compound  symmetry  system  theory  remark  result
Zn2SnO4 (P4122) with Ga on 12.5% of the Zn sites (3.1×10²¹ cm⁻³)  -  periodic array of neutral dopants, site beside 6 O, at the undoped r2SCAN lattice, site symmetry 2, no spin-orbit coupling  LAK on r2SCAN geometries  the same calculation in HSE06 missed its lab check; another form is close in energy, and other methods may prefer it  calculated change in the band gap (undoped host with as many electrons in jellium) -0.020 eV; rise of the absorption edge (undoped host with as many electrons in jellium) 1.897 eV; optical effective mass (undoped host with as many electrons in jellium) 0.571 m_e; unscreened plasma energy (undoped host with as many electrons in jellium) 2.73 eV
amorphous ternary oxide containing gallium and zinc in a mole ratio of 1 to 2  -  H atom (of a hydroxyl; nearest O at 0.973 and 2.33 Å; its O has Zn at 1.97 Å (which has 4 O), Zn at 2.07 Å (4 O), Zn at 2.08 Å (4 O)) at interstitial H (charge +1; as a hydroxyl; nearest metals Zn at 2.5 Å, Zn at 2.5 Å, Zn at 2.5 Å, Zn at 2.8 Å and Zn at 2.8 Å)  HSE06 on r2SCAN geometries  such values missed their lab check, which had only other elements; a learned potential made the glass  quadrupole coupling C_Q of ²H 0.281 MHz; field-gradient asymmetry η 0.01
4H-silicon carbide  P6_3mc, #186  iron at the carbon position, 4H, quasi-cubic C site (k), defect charge +1, 1 unpaired electron, Fe relaxed away from the site, vacancy–interstitial-like, phonon–free-carrier scattering neglected, defect density 1e20 cm⁻³  r2SCAN + T-matrix and Boltzmann transport  this method missed its lab check on dopants that give free carriers; leaves out scattering by the defect's spin or reorientation  mean phonon-defect scattering rate from the mass change alone (2 THz) 0.19 ns⁻¹; mean phonon-defect scattering rate from the mass change alone (3 THz) 1.1 ns⁻¹; mean phonon-defect scattering rate from the mass change alone (4 THz) 4.7 ns⁻¹; mean phonon-defect scattering rate from the mass change alone (6 THz) 61 ns⁻¹; mean phonon-defect scattering rate from the mass change alone (8 THz) 120 ns⁻¹; mean phonon-defect scattering rate from the mass change alone (12 THz) 50 ns⁻¹
α-quartz SiO2(0001) with 9.7 geminal silanols per nm²  -  band of the rock of CH3 bonded to Si (the highest in wavenumber of 3 such; 3 modes per cell) at the reacting site after the step O-H* + SiMe3(NMe2) → O-SiMe3* + HNMe2, 1.4 nm² cell  rev-vdW-DF2  not checked against measurements; the product may have lower forms  infrared intensity (per cell, field normal to the surface) 97 km/mol
amorphous Ga-Zn oxide (Ga:Zn = 5:1)  -  O atom (neighbours Ga at 1.89 Å (which has 4 O), Ga at 1.93 Å (4 O), Ga at 1.94 Å (4 O); 2.22 Å from the defect) at an O vacancy (charge +2; the missing O was bonded to 3 Ga; nearest metals Ga at 2.2 Å, Ga at 2.3 Å, Ga at 2.4 Å, Ga at 2.9 Å and Ga at 3.3 Å), 1 eV broadening, energy scale calibrated to ZnO's measured peak  LAK with a full core hole on r2SCAN geometries  not checked against measurements; a learned potential made the glass  peak cross-section of the O K-edge absorption (1st of 2 peaks) 1.52 Mb; peak cross-section of the O K-edge absorption (2nd of 2 peaks) 0.40 Mb
first transition state for oxidising the Si-Ge bond of the cluster Si(OH)2F-GeH3 (modelling SiGe) with HO2⁻ in water  -  3 further explicit waters, etchant at 1 mol/L, multistep oxidation; at this point: Si-O forms  B3LYP-D4/C-PCM  the vibrations don't confirm a saddle  Si-Ge distance (bond to the leaving group) 2.379 Å; Si-O distance (forming bond) 3.115 Å; angle between the forming bond and the bond to the leaving group 72 degrees
Ta2C (tantalum hemicarbide)  P-3m1, #164  vacancy-mediated cadmium diffusion, Ta-site substitutional–vacancy pair, vacancy also on the Ta site  optB86b-vdW on r2SCAN geometries  not checked against measurements  solute-vacancy binding energy (positive if they attract) 1.13 eV
wurtzite AlN  P63mc  Ti on Al's site next to interstitial H, charge -1, spin 1/2, about Cs symmetry, nucleus: Al with 4 N at 1.86 to 1.90 Å, 3.13 Å from the atom with the most spin  DD-PBE0 on HSE06 geometries  the isotropic part lacks core polarization  isotropic ²⁷Al hyperfine coupling a 18.2 MHz; axial ²⁷Al hyperfine coupling b (A∥ = a + 2b) 0.69 MHz